Simulation summary

Task: estimate the r2SCAN, for the best-conducting or the mean polarisation result for hexagonal Pd6Si2P (space group P-62m).
Answer: energy of the first plasmon for the polarisation of highest conductivity or averaged over polarisations 18.77 eV

Task: estimate the r²SCAN result for rhombohedral Dy3BiGe3S12 (space group R3c) (remark: 4f moments left out).
Answer: magnetic moment 0.00 μB/atom

Task: estimate the r2SCAN+D4 result for orthorhombic CdAtIO6 (space group P2_12_12_1).
Answer: frequency of the lowest Γ-point optical mode 38 cm⁻¹, ω_max(Γ) with LO–TO splitting 782 cm⁻¹ and lowest principal static relative permittivity 13.54

Q: What does an optimally tuned hybrid with spin-orbit coupling give for Sr3CaNb2O9 (space group P-3c1)?
A: The calculated energy band gap is 5.29 eV.

Task: estimate the r2SCAN+rVV10 result for orthorhombic KAgTe (space group Cmcm).
Answer: volumetric mass density 4.55 g/cm3 and cohesive energy 2.85 eV per atom

Task: estimate the DD-r2SCANH with spin-orbit coupling result for cubic Cs2LiYF6 (space group Fm-3m).
Answer: E_g^dir − E_g (DD-r2SCANH) 0.00 eV

Task: estimate the r²SCAN result for rhombohedral LiTm2PS2 (space group R3m) (remark: 4f moments left out).
Answer: magnetic moment 0.00 μB/atom

Q: What does r²SCAN give for cubic Mg5Rh6As6 (space group Im-3m)?
A: The enthalpy of formation is -0.67 eV per atom.

Q: What does r2SCAN+rVV10 give for YZrSb (space group I4/mmm)?
A: The enthalpy of formation is -0.95 eV per atom.

Task: estimate the rev-vdW-DF2 result for Ge2BrCl7 (space group Pm).
Answer: magnetic moment 0.00 μB/atom

Task: estimate the r²SCAN result for tetragonal Pt4CuGaGe (space group P4/mmm).
Answer: volume per atom 15.1 Å³ per atom

Q: What does r2SCAN+D4 give for trigonal La2CCl2 (space group P-3m1)?
A: The calculated E_g^dir is 0.68 eV.

Task: estimate the PBEsol result for BaSn3 (space group P63/mmc).
Answer: phonon-limited electrical resistivity at 300 K in the lowest-resistivity direction 14.13 μΩ-cm, maximum-to-minimum directional resistivity ratio 5.70, Ziman resistivity ρ_e-ph at T = 77 K 6.97 μΩ-cm, relative temperature coefficient of the electron-phonon resistivity, d(ln ρ)/dT, at 300 K 0.341 % per K, Drude transport lifetime τ_tr at T = 300 K 5.9 fs and PBEsol plasma energy 5.16 eV

Task: estimate the r²SCAN result for orthorhombic Pa2Os3Al9 (space group Cmcm).
Answer: magnetic moment 0.00 μB/atom

Q: What does r²SCAN give for bunsenite (NiO)?
A: The maximum atomic magnetic moment μ_max is 1.57 Bohr magnetons, the magnetization is 0.00 T and the E(lowest non-FM order) − E(FM) is -168 meV per magnetic atom.
Measurements on NiO (Fm-3m) find an ordered moment of 1.77 μB (for Ni).

Task: estimate the r2SCAN+rVV10 result for trigonal Pt2ScTe4I (space group P3m1).
Answer: volumetric mass density 7.87 g/cm3, energy above the lowest-energy combination of other phases 132 meV/atom, cohesive energy 4.17 eV per atom and total DOS at the Fermi energy 0.42 per eV per atom